We ran PBE+D3(BJ) on SnPbSi$_2$CGe$_3$ (space group Pm, #6) (remark: doubtful: it includes the strain energy of another functional's geometry) and found that its energy of mixing ΔE$_{mix}$ (reference states: SnSi$_3$CGe$_3$ and SnPb$_3$CGe$_3$, both in space group Amm2) is 31.04 meV atom⁻¹.